a shorted capacitor of wurtzite Al0.67Sc0.33N (0001) between Ti-ended TiN(111) electrodes, 8 cation planes thick, ordered alloy with zigzag chains of the rarer cation, rock-salt TiN strained to fit the film, abrupt single-domain model, with 1 N removed and 1 O added for each outermost cation at its top interface, polarized away from the top interface, at the interface that the polarization points away from by r2SCAN+rVV10 (remark: not checked against measurements; the electrode is strained by up to 5.6%) → area-normalised count of contacts from film oxygen to electrode titanium 18.1 per nm², smallest interatomic separation between film-side O and electrode-side Ti 2.03 angstrom, average length of interfacial contacts between O atoms of the film and Ti atoms of the electrode 2.26 angstrom, area-normalised count of contacts from film scandium to electrode titanium 18.1 per nm², smallest interatomic separation between film-side Sc and electrode-side Ti 2.73 angstrom, average length of interfacial contacts between Sc atoms of the film and Ti atoms of the electrode 3.42 angstrom
ferroelectric o-phase (Pca21) HfO2 (001) layer between two grounded Ti-terminated TiN (111) contacts, 8 cation planes thick, rock-salt TiN strained to fit the film, abrupt single-domain model, polarization counted from cubic fluorite, with 1/2 F added for each outermost cation at its top interface, polarized away from the top interface, at the interface that the polarization points toward by r2SCAN+rVV10 (remark: not checked against measurements) → area-normalised count of contacts from film oxygen to electrode titanium 12.7 per nm², smallest interatomic separation between film-side O and electrode-side Ti 1.97 angstrom, average length of interfacial contacts between O atoms of the film and Ti atoms of the electrode 2.12 angstrom, area-normalised count of contacts from film hafnium to electrode titanium 28.0 per nm², smallest interatomic separation between film-side Hf and electrode-side Ti 2.85 angstrom, average length of interfacial contacts between Hf atoms of the film and Ti atoms of the electrode 3.30 angstrom
ferroelectric o-phase (Pca21) Hf0.5Zr0.5O2 (001) layer between two grounded Ti-terminated TiN (111) contacts, 8 cation planes thick, ordered alloy, rock-salt TiN strained to fit the film, single domain, polarization counted from cubic fluorite, with Si in place of all the outermost cations at its top interface, polarized away from the top interface, at the interface that the polarization points toward by r2SCAN+rVV10 (remark: not checked against measurements; an interface reacted; the film became distorted at an interface; the film reconstructed here) → area-normalised count of contacts from film oxygen to electrode titanium 22.7 per nm², smallest interatomic separation between film-side O and electrode-side Ti 2.08 angstrom, average length of interfacial contacts between O atoms of the film and Ti atoms of the electrode 2.18 angstrom, area-normalised count of contacts from film hafnium to electrode titanium 12.6 per nm², smallest interatomic separation between film-side Hf and electrode-side Ti 2.88 angstrom, average length of interfacial contacts between Hf atoms of the film and Ti atoms of the electrode 3.27 angstrom
shorted capacitor of polar (Pca21) Hf0.5Zr0.5O2 (001) on Ti-ended TiN(111) and under Ta-ended TaN(111), 8 cation planes thick, ordered alloy, rock-salt TiN and rock-salt TaN strained to fit the film, abrupt single-domain model, polarization counted from cubic fluorite, polarized away from the top interface, at the interface that the polarization points toward by r2SCAN+rVV10 (remark: not checked against measurements; an electrode reconstructed; the film became distorted at an interface; the film reconstructed here) → area-normalised count of contacts from film oxygen to electrode titanium 22.7 per nm², smallest interatomic separation between film-side O and electrode-side Ti 2.09 angstrom, average length of interfacial contacts between O atoms of the film and Ti atoms of the electrode 2.18 angstrom, area-normalised count of contacts from film hafnium to electrode titanium 12.6 per nm², smallest interatomic separation between film-side Hf and electrode-side Ti 2.87 angstrom, average length of interfacial contacts between Hf atoms of the film and Ti atoms of the electrode 3.27 angstrom
shorted capacitor of polar (Pca21) Hf0.5Zr0.5O2 (001) on Ti-ended TiN(111) and under Pd(111), 8 cation planes thick, ordered alloy, rock-salt TiN and fcc Pd strained to fit the film, abrupt single-domain model, polarization counted from cubic fluorite, polarized away from the top interface, at the interface that the polarization points toward by r2SCAN+rVV10 (remark: not checked against measurements; the top electrode is strained by up to 5.4%; the film became distorted at an interface; the film reconstructed here) → area-normalised count of contacts from film oxygen to electrode titanium 22.7 per nm², smallest interatomic separation between film-side O and electrode-side Ti 2.08 angstrom, average length of interfacial contacts between O atoms of the film and Ti atoms of the electrode 2.18 angstrom, area-normalised count of contacts from film hafnium to electrode titanium 11.4 per nm², smallest interatomic separation between film-side Hf and electrode-side Ti 2.87 angstrom, average length of interfacial contacts between Hf atoms of the film and Ti atoms of the electrode 3.21 angstrom